Computed values

wurtzite ZnS [P63mc], +1.5% shear strain between [0001] and [1-100] by GLLB-SC => theoretical minimum direct band gap 3.709 eV; vs measured: unstrained ZnS (2H, P63mc): band gap = 3.91 eV (2 K, gap at Gamma)
ordered Sc0.25Ga0.25Al0.5N [Cmmm], +0.75% uniaxial strain along [100] by TM => strain energy per atom 0.606 meV per atom, axial stress under uniaxial loading (tensile positive) 2.827 GPa